compound, system, functional, remark, thermochemical reaction threshold ΔE(0 K) [eV]
gas-phase dissociative ionization e⁻ + 1-C4F8 → CF2CFCF2CF2 + F⁺ + 2 e⁻, parent molecule: octafluoro-1-butene, B2GP-PLYP-D3(BJ)//ωB97X-D3(BJ), this method's mean absolute error is over its lab check's limit, 22.60
the gas-phase dissociative ionization e⁻ + n-C5H12 → CH3CH2CH2CH2CH2 + H⁺ + 2 e⁻, parent molecule: pentane, ωB97M-V//ωB97X-D3(BJ), -, 17.75
H⁻ production by DEA to gas-phase CF3CH2 with CF3CH as the neutral fragment, "parent molecule: 2,2,2-trifluoroethyl radical", PBE0-D3(BJ)//ωB97X-D3(BJ), not checked against measurements, 4.11
"process e⁻ + TaF5(AsH3) → TaF5⁻ + AsH3 (DEA, gas phase)", -, ωB97M-V//ωB97X-D3(BJ), not checked against measurements, -0.75
gas-phase electron-impact dissociative ionization e + MoSF2 → MoSF⁺ + F + 2e, -, PBE0-D3(BJ)//ωB97X-D3(BJ), not checked against measurements, 13.70
gas-phase electron-impact dissociative ionization e + WO2(OH)2 → WO(OH)2⁺ + O + 2e, -, ωB97M-V//ωB97X-D3(BJ), not checked against measurements, 14.77
polar dissociation of an isolated InHF2 molecule to InF2⁺ and H⁻ by electron impact, -, B2GP-PLYP-D3(BJ)//ωB97X-D3(BJ), not checked against measurements, 11.36
the gas-phase dissociative ionization e⁻ + Ta(O)H → TaO⁺ + H + 2 e⁻, -, CCSD(T)//ωB97X-D3(BJ), not checked against measurements; a ground state's spin is unsure, 10.36
the gas-phase dissociative electron attachment e⁻ + RuOF4 → RuF4⁻ + O, -, PBE0-D3(BJ)//ωB97X-D3(BJ), not checked against measurements, -1.07
the gas-phase dissociative ionization e⁻ + CrOF3 → CrF3 + O⁺ + 2 e⁻, -, PBE0-D3(BJ)//ωB97X-D3(BJ), not checked against measurements, 17.31
gas-phase dissociative ionization e⁻ + Ta(NMe2)3 → Ta(NMe2)2 + NMe2⁺ + 2 e⁻, -, PBE0-D3(BJ)//ωB97X-D3(BJ), "not checked against measurements; a ground state's spin is unsure; the ion is taken intact, though it has a lower isomer", 12.33
the gas-phase dissociative ionization e⁻ + CuI2 → CuI⁺ + I + 2 e⁻, -, CCSD(T)//ωB97X-D3(BJ), "not checked against measurements; includes a large, rough spin-orbit shift", 10.28
gas-phase dissociative ionization e⁻ + AlMe2(NiPr2) → AlMe2 + NiPr2⁺ (rearranged) + 2 e⁻, -, PBE0-D3(BJ)//ωB97X-D3(BJ), not checked against measurements, 8.92
the gas-phase dissociative electron attachment e⁻ + V(NMe2)2 → V(NMe2)⁻ + NMe2, -, PBE0-D3(BJ)//ωB97X-D3(BJ), not checked against measurements, 2.63
F⁻ production by DEA to gas-phase SnF3Cl with SnF2Cl as the neutral fragment, -, B2GP-PLYP-D3(BJ)//ωB97X-D3(BJ), not checked against measurements, 1.17
"dissociative ionization of gaseous CrS3 by electron impact to give rearranged CrS2⁺, neutral S and 2 outgoing electrons", -, ωB97M-V//ωB97X-D3(BJ), "not checked against measurements; unsure, as CCSD(T) disagrees; spin-contaminated", 9.20
Cl⁻ production by DEA to gas-phase SiFCl2 with SiFCl as the neutral fragment, -, PBE0-D3(BJ)//ωB97X-D3(BJ), not checked against measurements, -0.61
gas-phase ion-pair formation e⁻ + Sn(OH)(dmap) → Sn(OH)⁻ + dmap⁺ (rearranged) + e⁻, dmap: 1-dimethylamino-2-propoxo, ωB97M-V//ωB97X-D3(BJ), not checked against measurements, 8.16
gas-phase electron-impact dissociative ionization SnCl2I2 + e⁻ → I⁺ + SnCl2I + 2e⁻, -, B2GP-PLYP-D3(BJ)//ωB97X-D3(BJ), not checked against measurements, 12.65
dissociative ionization of gaseous AsCl2(NCO) by electron impact to give AsCl2 + NCO⁺ + 2 e⁻, -, r2SCAN-D4//ωB97X-D3(BJ), not checked against measurements, 14.87
the gas-phase dissociative electron attachment e⁻ + BHFCl → BFCl⁻ + H, -, B2GP-PLYP-D3(BJ)//ωB97X-D3(BJ), not checked against measurements, 3.20
the gas-phase ion-pair formation e⁻ + WCl(NH2) → WCl⁺ + NH2⁻ + e⁻, -, r2SCAN-D4//ωB97X-D3(BJ), not checked against measurements; a ground state's spin is unsure, 11.53
polar dissociation of an isolated FeF(CO)3 molecule to Fe(CO)3⁺ and F⁻ by electron impact, -, ωB97M-V//ωB97X-D3(BJ), not checked against measurements; a ground state's spin is unsure, 7.97
gas-phase DEA reaction CrOF + e⁻ → CrO⁻ + F, -, B2GP-PLYP-D3(BJ)//ωB97X-D3(BJ), not checked against measurements; spin-contaminated; a ground state's spin is unsure, 4.25
dissociative electron capture by TiCl3(OH) in the gas phase giving TiCl3 + OH⁻, -, CCSD(T)//ωB97X-D3(BJ), not checked against measurements; some of this molecule's thresholds have a large triples correction, 2.76
the gas-phase dissociative electron attachment e⁻ + NbCl → Nb + Cl⁻, -, r2SCAN-D4//ωB97X-D3(BJ), not checked against measurements, 0.94
H⁻ production by DEA to gas-phase AsH2Br with AsHBr as the neutral fragment, -, ωB97M-V//ωB97X-D3(BJ), not checked against measurements, 2.15
gas-phase dissociative ionization e⁻ + BCl(NEtMe) → BCl + NEtMe⁺ (rearranged) + 2 e⁻, -, PBE0-D3(BJ)//ωB97X-D3(BJ), not checked against measurements, 9.14
dissociative ionization of gaseous TaCl5(OH2) by electron impact to give TaCl5 + H2O⁺ + 2 e⁻, -, ωB97M-V//ωB97X-D3(BJ), not checked against measurements, 13.23
gas-phase dissociative ionization e⁻ + AlH2(NEtMe) → AlH(NEtMe) + H⁺ + 2 e⁻, -, r2SCAN-D4//ωB97X-D3(BJ), not checked against measurements, 17.05
gas-phase dissociative ionization e⁻ + AlMe2 → AlMe⁺ + CH3 + 2 e⁻, -, CCSD(T)//ωB97X-D3(BJ), not checked against measurements, 9.66
gas-phase ion-pair formation e⁻ + GaHMe → GaMe⁺ + H⁻ + e⁻, -, r2SCAN-D4//ωB97X-D3(BJ), not checked against measurements, 8.80